We ran HSE06 on r2SCAN geometries on an O atom (bonded to 4 Zn; 3.13 Å from the defect) at an O vacancy (charge 0; the missing O was bonded to 1 In and 3 Zn; nearest metals In at 2.1 Å, Zn at 2.2 Å, Zn at 2.5 Å, Zn at 2.7 Å and Zn at 3.1 Å) in amorphous indium zinc oxide with an atomic In:Zn ratio of 1:5 (remark: such values missed their lab check; a learned potential made the glass; it may ionize in a larger cell; the sign means little, as η is near 1) and found that its ¹⁷O NMR quadrupolar coupling parameter C_Q is -2.34 MHz.

When a Sn atom (bonded to 4 O at 2.06 to 2.14 Å and 1 Al at 2.66 Å; 1.9 Å from the defect's centre; 2.0 Å into the SnO from the interface) at a regular Sn-Al bond with added H (charge +1; 0.3 Å into the SnO from the interface) in a stack of non-crystalline Al2O3 on (001)-oriented SnO is calculated with r2SCAN ΔSCF on HSE06+D3(BJ) geometries (remark: atoms' shifts narrowly missed their lab check; one small model of the interface; the passivant doesn't stay bonded at the defect; the named bond stays whole, and another breaks), the ΔBE (Sn 3d, same atom, with defect minus without) is 0.10 eV.

We ran r2SCAN with HSE06 band edges on Si in an interstitial position (Si_i) in luzonite Ga0.75Al0.25As (ordered phase of the alloy) (remark: a lower state may be missing; unreliable, as a larger cell changes the relaxation energy greatly) and found that its Franck–Condon shift for electron capture at charge +1 is 0.90 eV and its avg. phonon energy (e⁻ capture at q = +1) is 14 meV.

We ran r2SCAN on Hf [P6_3/mmc] (under [10-10] uniaxial tensile stress) (remark: past the first instability in r2SCAN) and found that its volumetric strain at a tensile strain of 22.5% is 6.6 %, its volumetric strain at a tensile strain of 25% is 7.0 % and its volumetric strain at a tensile strain of 27.5% is 7.2 %.

We ran r2SCAN+rVV10//rev-vdW-DF2 on the reaction RuCl2(CO)3* + H* → RuCl(CO)3* + HCl* on Al/Ru-terminated RuAl(110) (remark: the same calculation in rev-vdW-DF2 missed its lab check; the barrier may be too low, as DFT didn't follow the whole path; the saddle is mainly another motion than the bond's breaking; the slab's lower magnetic state isn't used) and found that its ΔE‡ from the separately adsorbed reactants is 1.78 eV.

When N2O_ad on the rhodium (111) facet already bearing Cp ligands at a surface density of 1.9 nm⁻² (1.57 nm² of surface per periodic cell) is calculated with rev-vdW-DF2 (remark: this method missed its lab check on clean surfaces), the binding energy to the surface (negative if bound) is -0.76 eV.

We ran PBEsol ΔSCF on r2SCAN+rVV10 geometries on a C atom (bonded to 3 H and C) of intact adsorbed EtSH on pristine wurtzite ZnO(10-10) (surface coverage 0.75 nm⁻²) (remark: its lab check passed, but had no case like this; at best metastable, as a reacted form is lower) and found that its C 1s binding energy (referenced to the vacuum level of the adsorbate-free surface, calibrated to one measured line) is 290.62 eV.

When Mg diffusion along the coincidence interface of Cu(001) with TiN(001) (surface cell ratio 13:9, misorientation 33.7°, ε1 = 1.5% and ε2 = 1.5% in TiN) is calculated with RPBE (remark: the same calculation in r2SCAN missed its lab check; an idealized interface), the Mg–V pair migration energy along [110] (Cu sites) is 0.93 eV, the Mg–V pair migration energy along [-110] (Cu sites) is 0.93 eV, the energy barrier for Mg interstitial or interstitialcy migration along [110] is 1.48 eV and the energy barrier for Mg interstitial or interstitialcy migration along [-110] is 1.48 eV.

We ran optB88-vdW//rev-vdW-DF2 on the decomposition of TaI5* to TaI4* + I* over silicon-terminated TaSi2(10-12) with preadsorbed tantalum (17.7 atoms/nm²) (1.53 nm² of surface per periodic cell) (remark: the same calculation in rev-vdW-DF2 missed its lab check on clean surfaces' barriers; the layer has a lower arrangement that the search missed; the surface itself rearranges; the clean surface was searched harder than the layer; only an estimate, as no saddle converged; a reactant or product has no intact minimum; the clean surface's value is doubtful) and found that its change in transition-state energy from the clean surface, with both energies relative to the gas is -5.34 eV.

When Si in an interstitial position (Si_i) in Al7BN8 [Cm] (ordered phase of the alloy) is calculated with HSE06 (remark: the guest may have taken a host atom's site), the nearest-neighbor Si-N distance (charge state +4) is 1.74 Å.

When cleavage through a sheet of interstitial H in the (111) plane of C [Fd-3m] (36.48 H per nm² or 2 per primitive cell of the plane, neutral cell, cut between atomic planes 1.54 Å apart) is calculated with r2SCAN+rVV10 on r2SCAN geometries (remark: not checked against measurements; the guests by themselves already part the crystal), the change in the work of rigid separation from the pure host value, per hydrogen atom is -2.03 eV, the ideal cleavage strength (rigid separation, estimated at the opening where the r2SCAN stress peaks) is 1.32 GPa and the relative change in cohesive strength vs. the pure crystal (estimated at the r2SCAN peak-stress separation) is -98.8 %.

We ran PBEsol on r2SCAN geometries on interstitially incorporated Al in amorphous Si4O5N2 (q = 0, mean over supercells) (remark: not checked against measurements; a learned potential made the glass; charge or spin leaves the guest in some cells; a lower path may be missing) and found that its migration barrier over 10 Å from the lowest-energy site is 2.75 eV.

We ran PBE0-D3(BJ) on r2SCAN+rVV10 geometries on the reaction Al-O + HCl → Al-Cl + H-O of one molecule with one Al-O bond in a-Zr2Al2O7 (one scissile bond (1.85 Å, chosen for a low TS), attacked Al center bound to 5 O, leaving-group O to 1 Al and 3 Zr at 91°, 101° and 110° to the scissile bond) (remark: a learned potential made the glass) and found that its theoretical Eg(Γ) before the molecule arrives is 5.81 eV.

We ran ωB97X-D3(BJ) on the reactant complex of the gas-phase protolysis In(CH3)3 + (CH3)2NNH2 → In(CH3N(CH3)NH)(CH3)2 + CH4 (singlet) and found that its entropy difference ΔS vs. free reactants (298 K, 1 bar) is -182.8 J/(mol K) and its net charge of the first reactant fragment from Hirshfeld population analysis is -0.24 e.

When the reaction Al-O + CH3OH → Al-OCH3 + H-O of one molecule with one Al-O bond in a-LaAlO3 (attack on Al in one AlO4 unit, breaking a representative 1.75 Å bond to O with 2 Al and 2 La neighbors at 85°, 121° and 126° to that bond) is calculated with PBE0-D3(BJ) on r2SCAN+rVV10 geometries (remark: the same calculation in r2SCAN+rVV10 missed its lab check on reaction energies; a learned potential made the glass; other bonds change too; the search is unsure in glasses with a metal; the attacked bond doesn't fully break), the overall reaction energy from the free gas molecule and guest-free glass to the product (negative if downhill) is 2.30 eV.

When a ferroelectric Pca2_1 Hf0.5Zr0.5O2(001) film sandwiched between O-terminated IrO2(100) electrodes under short-circuit conditions (8 cation planes thick, ordered alloy, rutile IrO2 strained to fit the film, abrupt single-domain model, polarization counted from cubic fluorite, with 1/2 N added for each outermost cation at its top interface, polarized away from the top interface) is calculated with TASK on r2SCAN+rVV10 geometries (remark: not checked against measurements; an electrode reconstructed), the electric field across the film thickness (negative when opposing the polarisation) is -8.3 MV/cm.

We ran HSE06 on In substituting for Zr (In_Zr) in m-ZrO2 (charge 0, spin 1/2, about C1 symmetry, nucleus: O with 3 Zr at 2.10 to 2.17 Å and 1 O at 2.33 Å, 2.33 Å from the atom with the most spin) (remark: a lower, rearranged state exists) and found that its ¹⁷O Fermi contact term is -46.8 MHz, its anisotropic ¹⁷O hyperfine coupling constant b (A∥ = a + 2b) is -46.3 MHz, its ¹⁷O quadrupole coupling constant is -4.36 MHz, its EFG asymmetry (Vxx − Vyy)/Vzz is 0.28, its spin density integrated over the atom's Voronoi cell is 0.283 electrons and its s-orbital spin population in the atom's PAW sphere is 0.008 electrons.

We ran r2SCAN+rVV10 on an NbOI2-type monolayer of TiOCl2 (relaxed from a polar start) (remark: not checked against measurements; another form is lower than the polar one) and found that its thickness measured from the bottom atomic plane to the top atomic plane is 3.36 Å, its in-plane polarization P_2D is 214 pC/m and its cation effective charge over the full polar displacement is 9.2 e.

We ran r2SCAN on HSE06 geometries on P substituting for Si paired with Sc substituting for Si (P_Si–Sc_Si) in 4H-SiC (4H polytype, charge +1, spin 1/2, on the quasi-cubic site of Si and the quasi-cubic site of Si, about C1 symmetry, nucleus: C with 4 Si at 1.88 to 1.90 Å, 2.8 Å from the atom with the most spin) and found that its spin density integrated over the atom's Voronoi cell is 0.074 electrons.

When zirconium interfacial diffusion at the coincidence-lattice interface of Cu(111) against Ti(0001) (near-coincidence match 4:3, rotated through 30°, Ti layer strained in plane by -0.6% and -0.6%) is calculated with r2SCAN (remark: this method missed its lab check; an idealized interface; may depend on the cell's width), the Zr–V pair migration energy along [-101] (Cu sites) is 0.87 eV, the Zr–V pair migration energy along [1-21] (Cu sites) is 0.87 eV, the energy barrier for Zr interstitial or interstitialcy migration along [-101] is 1.68 eV and the energy barrier for Zr interstitial or interstitialcy migration along [1-21] is 1.68 eV.

We ran RPBE//rev-vdW-DF2 on MoF5 adsorbed on Mo(110) precovered with 10.7 F per nm² (1.12 nm² cell) (remark: the same calculation in rev-vdW-DF2 missed its lab check on clean surfaces; the layer rearranges into a higher form than its reference, and a lower one may exist; an adsorbed state may be short-lived; it may split as it lands; the layer has a lower arrangement that the search missed) and found that its binding energy to the surface (negative if bound) is -0.75 eV and its weakening of adsorption relative to the clean surface (positive if weaker) is 1.87 eV.

When an In atom (bonded to 5 O; 2.67 Å from the defect) at interstitial H (charge +1; as a hydroxyl; nearest metals Zn at 2.3 Å, Zn at 2.6 Å, In at 2.7 Å, Ga at 2.7 Å and Zn at 2.7 Å) in non-crystalline InGaZnO4 formed by cooling at 270 kelvin per picosecond is calculated with LAK on r2SCAN geometries (remark: such values missed their lab check, which had only other elements; a learned potential made the glass), the ¹¹⁵In nuclear quadrupole coupling constant (C_Q) is 344 MHz.

When a surface In atom (bonded to 5 O, and to F of the adsorbate; 1.2 Å below the adsorbate-free surface's top heavy atom; one of 4 alike) beside reacted ClF3 (split into ClF2 (on In and O) and F (on In)) on bare bixbyite In2O3(111) (coverage 0.56 per nm²) is calculated with PBEsol ΔSCF on r2SCAN+rVV10 geometries (remark: its lab check passed, but had no case like this; other products may be lower), the indium 3d5/2 core-electron binding energy shift (ΔCEBE) from the same level in the substrate is 0.12 eV.

We ran r2SCAN on an O atom (bonded to 3 Ga; 3.97 Å from the defect) (the lower in coupling of 2 such) at interstitial H (charge -1; as a hydroxyl; nearest metals Ga at 2.4 Å, Ga at 2.6 Å, Ga at 2.6 Å, Ga at 2.7 Å and Ga at 2.8 Å) in amorphous Ga2O3 (remark: such values missed their lab check; a learned potential made the glass; metals trap two of the electrons; includes a lasting rearrangement of the glass) and found that its ¹⁷O NMR quadrupolar coupling parameter C_Q is 4.86 MHz and its electric-field-gradient (EFG) asymmetry η is 0.20.